| crystal | space group | system | functional | result |
|---|---|---|---|---|
| Mn1 Pt2 Sc1 | #139 | (100) surface plane, 6.1 Å film | vdW-DF | density of electronic states g(E) within roughly 0.2 eV on either side of the Fermi level 0.642 states/eV per atom; spin polarization around the Fermi energy -22.13 %; largest on-site spin moment 4.345 Bohr magnetons |
| Pt7 Ti1 | #139 | (100) surface plane, 3.9 Å film | SG4 | work function φ 5.32 eV |